| Crystal | Space group | Case | Theory | Remark | Result |
|---|---|---|---|---|---|
| amorphous multicomponent oxide with In, Ga and Zn cations in a mole ratio of 2:1:1 | - | O atom (of a hydroxyl; neighbours In at 2.08 Å (which has 6 O), In at 2.29 Å (6 O), In at 2.51 Å (7 O); H at 0.982 Å; 0.98 Å from the defect) at interstitial H (charge +1; as a hydroxyl; nearest metals Zn at 2.5 Å, In at 2.5 Å, Ga at 2.7 Å, In at 2.7 Å and In at 2.9 Å), 1 eV smearing, energy calibration from the experimental ZnO peak position | r²SCAN with half a core hole | not checked against measurements; a learned potential made the glass; includes a lasting rearrangement of the glass | oxygen K-edge photoabsorption cross section at peak 1 of 3 0.76 Mb; cross section at the 2nd of 3 maxima in the O K-edge NEXAFS 1.23 Mb; O K-edge XANES intensity at the top of peak 3 of 3 (as a cross section) 0.89 Mb |
| zircon (ZrSiO4) | - | P(Si), charge 0, spin 1/2, about Cs symmetry, nucleus: P with 4 O at 1.52 to 1.55 Å, part of the defect, 3.69 Å from the atom with the most spin | HSE06 | this charge is never the stable one; the isotropic part lacks core polarization | ³¹P isotropic hyperfine interaction a_iso 2.01 MHz; ³¹P anisotropic hyperfine coupling constant b (A∥ = a + 2b) 2.77 MHz |
| ordered Hf0.5Zr0.5O2 | #7 | Ti(Hf), spin state with total moment 0 μB for defect charge 0 and 1 μB for defect charge -1 | DD-r²SCAN | such barriers missed their lab check, and real ones can be far lower | Marcus barrier for conduction-band electron capture by the 0 charge state 0.33 eV |
| amorphous multicomponent oxide with In, Ga and Zn cations in a mole ratio of 1:1:4 | - | Zn atom (bonded to 5 O; 3.45 Å from the defect) at interstitial H (charge -1; as H on metal; nearest metals Zn at 1.7 Å, In at 2.0 Å, Zn at 2.8 Å, In at 3.3 Å and Zn at 3.4 Å) | LAK on r²SCAN geometries | such values missed their lab check; a learned potential made the glass; usually not the lowest form at this charge | ⁶⁷Zn quadrupole coupling C_Q (eQV_zz/h) -18.6 MHz |
| SiH4* → SiH3* + H* on Mo(110) already carrying 2.7 × 10¹⁴ N(CH3)2/cm² | - | slab cell with a surface area of 1.12 nm² | harmonic transition-state theory on rev-vdW-DF2 | this method missed its lab check on clean surfaces' barriers | log₁₀(k_−1/s⁻¹), reverse step, per site with θ = 1 for each reacting adsorbate, T = 300 °C 8.5; log10 of the reactive uptake coefficient at 300 °C, excluding site blocking by the layer 0.0 |
| a single Ni adatom at an A step (with a square microfacet) of Ir(111) | - | - | r²SCAN+rVV10 | functionals disagree on its spin | adatom energy at the step bottom relative to the terrace -1.170 eV |
| interstitial O near the orthorhombic Hf0.5Zr0.5O2(100)/amorphous Al2O3 interface | - | 0.6 Å into the orthorhombic Hf0.5Zr0.5O2 from interface 1, bonded to 1 Al + 1 Hf + 1 O + 1 Zr at charge +2, bonded to 1 Al + 1 Hf + 1 Zr at charge -2 | TASK | one site in one model; shallow levels aren't counted; the defect moves or rebonds away from this site | q_stable at EF = E_VBM of orthorhombic Hf0.5Zr0.5O2 2 e; preferred charge state with EF at the bottom of the conduction band of orthorhombic Hf0.5Zr0.5O2 -2 e |
| reaction CCHCHC* → CHCHC* + C* on Si-terminated hexagonal MoSi2(10-11) | - | - | harmonic transition-state theory on optB88-vdW//rev-vdW-DF2 | the same calculation in rev-vdW-DF2 missed its lab check on barriers | log10 of the rate constant of the forward reaction in s⁻¹ at 200 °C -1.8; log10 of the rate constant of the forward reaction in s⁻¹ at 300 °C 0.9; log10 of the rate constant of the forward reaction in s⁻¹ at 400 °C 2.9; log₁₀(k_−1/s⁻¹), reverse step, per site with θ = 1 for each reacting adsorbate, T = 300 °C -0.5 |
| clean (111) surface of rhodium | - | band of the Rh-C stretch of CH3 bonded to Al and Rh (one mode per cell) at the reacting site after the step AlMe3 → AlMe2* + Me*, 1.0 nm² per periodic cell | PBEsol | not checked against measurements; the product may have lower forms | infrared intensity I⊥ (per cell, field perpendicular to the surface plane) 1.2 km/mol |
| bare buckled-dimer Ge(100)-p(2×2) + F (4.7 nm⁻²) | - | recoil ejection of GeF from the surface, GeF with 3 Ge-Ge bonds to the surface given 6.046 eV of translational energy straight out along the normal, its Ge starting 1.64 Å under the highest atom, single run in a 1.28 nm² cell at 0 K | r²SCAN molecular dynamics | - | normal component of the GeF kinetic energy after 15.45 fs 5.25 eV; normal component of the GeF kinetic energy after 32.18 fs 3.64 eV; normal component of the GeF kinetic energy after 51.3 fs 2.54 eV; normal component of the GeF kinetic energy after 74.18 fs 2.01 eV; normal component of the GeF kinetic energy after 100.33 fs 1.54 eV; normal component of the GeF kinetic energy after 129.75 fs 1.09 eV |
| elementary step ZrCl2(ads) + H(ads) → ZrCl(ads) + HCl(ads) on D023-ZrAl3(110) (Al termination) | - | - | harmonic transition-state theory on optB88-vdW//rev-vdW-DF2 | the same calculation in rev-vdW-DF2 missed its lab check on barriers; a lower minimum lies just before the saddle | log10 of the site-normalized forward rate constant in s⁻¹ at unit coverages, 200 °C -7.9; log10 of the site-normalized forward rate constant in s⁻¹ at unit coverages, 300 °C -4.1; log10 of the site-normalized forward rate constant in s⁻¹ at unit coverages, 400 °C -1.4 |
| substrate-free Hf0.5Zr0.5O2 film 6 cation layers thick, cut parallel to the (101) plane of the tetragonal P42/nmc crystal | - | indexed on a 3.6 × 3.6 × 5.2 Å cell, Hf and Zr in alternate planes, with 2 H2O taken up on each face, doped with 1 La for Hf and 1 interstitial H per 45 Å² cell, dopants in the second cation layer at the face with the higher vacuum level before doping | PBEsol on r²SCAN+rVV10 geometries | not checked against measurements; sensitive to the arrangement of H | doping-induced shift in the vacuum-level offset (high-E_vac side minus low-E_vac side, as assigned before doping) -0.30 eV |
| Zn2SnO4 (P4122):H_O 6.25%, 3.1×10²¹ cm⁻³ | - | ordered neutral dopants, site coordinated by 3 Zn + 1 Sn, undoped-host r2SCAN lattice, point symmetry 1, no SOC | LAK on r²SCAN geometries | not checked against measurements; its carriers are neither clearly free nor bound | change in energy with doping of the lowest level arising from valence band edge splitting -0.122 eV; VBM spectral weight (lowest split component) 23 %; valence band edge shift due to doping (second split component from the bottom) 0.031 eV; spectral weight of the second-lowest sublevel of the split valence band edge 50 % |
| amorphous In-Ga-Zn oxide (In:Ga:Zn = 3:2:1) | - | O atom (bonded to 2 In and 1 Ga; 2.69 Å from the defect) at an O vacancy holding one H (charge +1; as H on metal; the missing O was bonded to 3 In; nearest metals In at 2.0 Å, In at 2.5 Å, In at 3.2 Å, In at 3.3 Å and Ga at 3.5 Å) | HSE06 on r²SCAN geometries | such values missed their lab check; a learned potential made the glass | ¹⁷O QCC (C_Q) 5.24 MHz |
| RuAl | #221 | kink in the step along [1-11] on the (110) surface, unreconstructed vicinal (6 5 -2) surface, kink spacing 8.6 Å, terrace width 8.0 Å, kink short by 0.5 Al atoms relative to bulk and terraces, mean over Al atoms with 10 neighbours within 3.09 Å | PBEsol | - | displacement Δz from the ideal bulk site along the outward normal of the vicinal surface -0.02 angstrom; average bond length change relative to bulk -0.8 % |
| hydroxylated monoclinic HfO2(-111), with 2.3 terminal OH and 2.3 bridging OH per nm² | - | band of the symmetric C-H stretch of CH2 bonded to two C (one mode per cell) at the reacting site after the step O-H* + Ru(EtCp)(dmpd) → O-Ru(EtCp)* + Hdmpd (dmpd = 2,4-dimethylpentadienyl), 1.3 nm² cell | r²SCAN+rVV10 | not checked against measurements; the product may have lower forms | infrared intensity I⊥ (per cell, field perpendicular to the surface plane) 18 km/mol |
| short-circuited Ru(0001)/Pca2_1-HfO2(111)/Ru(0001) heterostructure | - | 6 cation planes thick, hcp Ru strained to fit the film, abrupt single-domain model, polarization counted from cubic fluorite, with 1/2 N added for each outermost cation at its top interface, polarized toward the top interface | r²SCAN+rVV10 | not checked against measurements | top-contact Schottky barrier for electrons minus that of the stoichiometric contact 0.18 eV |
| Al7BN8 | Cm | Re on Al's site, an ordered alloy, on the 4b site with 4 N neighbours at a mean 1.90 Å | HSE06 | - | closest rhenium–nitrogen distance, charge state -2 2.05 angstrom; Re dopant offset from the lattice site at q = -2 0.46 angstrom; closest rhenium–nitrogen distance, charge state -3 2.13 angstrom; Re dopant offset from the lattice site at q = -3 0.58 angstrom |
| gas-phase dissociative ionization e⁻ + Sb(NEtMe)2(OH) → Sb(NEtMe)(OH)⁺ + NEtMe + 2 e⁻ | - | - | ωB97M-V//ωB97X-D3(BJ) | not checked against measurements | 0 K thermochemical threshold energy 8.71 eV |
| wurtzite GaN | P63mc | B on Ga's site next to Cd on Ga's site, charge 0, spin 1/2, about C1 symmetry, nucleus: B with 4 N at 1.61 to 1.67 Å, part of the defect, 1.61 Å from the atom with the most spin | HSE06 | in a test radical the isotropic part was over 25% off the all-electron value | isotropic hyperfine parameter a for ¹¹B -20.0 MHz; ¹¹B anisotropic hyperfine constant b (A∥ = a + 2b) 2.05 MHz |
| GaAs (F-43m) with Ti replacing 3.12% of the Ga atoms (6.9×10²⁰ cm⁻³) | - | periodic impurity array (q = 0), undoped r2SCAN latt. params., site sym. -42m, w/o SOC | r²SCAN | not checked against measurements; another form is close in energy, and other methods may prefer it | majority-channel Ti d-level centroid in the conduction band, E − E_VBM 1.76 eV; lower edge of the majority-spin Ti d band in the conduction band relative to the VBM 1.35 eV; top of the majority-spin Ti d level in the conduction band above the valence band edge 2.29 eV; filling fraction of the majority-spin Ti d state in the conduction band 0.0 %; fraction on Ti of the Ti d level in the majority-spin conduction band 53 % |
| bilayer of GaSe-type GaInS2 (S-In-Ga-S from the bottom) on PtSe2 in AbC AccA stacking | - | stacking listed bottom to top, anions in uppercase, layers strained to a common in-plane lattice constant | HSE06 on r²SCAN+rVV10 geometries | not checked against measurements | zone-center VBM energy with the top-side vacuum level set to zero -5.621 eV; proportion of the valence-band-edge state localised in layer 1 from the bottom 100 %; proportion of the valence-band-edge state localised in layer 2 from the bottom 0.00 %; Γ-point CB edge position vs. top vacuum level -3.686 eV; proportion of the conduction-band-edge state localised in layer 1 from the bottom 3 %; proportion of the conduction-band-edge state localised in layer 2 from the bottom 97 % |
| bare anatase TiO2(101) | - | ordered monolayer of the sulfonic acid C10H5F17O3S (R-SO3H → RSO3* + H*, R = 1H,1H,2H,2H-perfluorodecyl, H* on a surface anion), 2.58 molecules per nm², 1 per cell | optB88-vdW on rev-vdW-DF2 geometries | this kind of calculation missed its lab check; such changes were mostly too negative | surface-dipole contribution to the work function change on coating (vacuum-level step, no band bending) 0.06 eV |
| Mo–N bond cleavage in MoO2(OH)-NHMoO2OH (a cluster model of an oxidized molybdenum nitride surface) by H3PO4 in aqueous solution | - | microsolvated by 3 extra waters, 1 mol/L etchant, metal binds the entering ligand first | ωB97M-V/SMD//B3LYP-D4 | this method missed its lab check; no saddle was found, so a constrained structure stands in for it; includes the metal's uptake of water; the metal may hold too few waters; forms with a further bridge, which can be much lower, were left out | electronic energy of TS3 (Mo-N bond cleavage) relative to the separated reactants -93.5 kJ/mol |